Pb4Br4I3Cl (Cm) by HSE06 (remark: doubtful: it includes the strain energy of another functional's geometry) -> energy of mixing from PbBrI and PbBrCl in the P21/m structure 7.983 meV/atom
Pb₂Br₂ICl (Pm, monoclinic) by optPBE-vdW (remark: doubtful: the cell and its end members may not have kept one structure) -> energy of mixing from PbBrI and PbBrCl in the P21/m structure 14.34 meV/atom
Pb₄Br₄ICl₃ (Cm, monoclinic) by PET-OMAD-S (machine-learned potential) (remark: doubtful: it includes the strain energy of another functional's geometry) -> energy of mixing from PbBrI and PbBrCl in the P21/m structure 18.47 meV/atom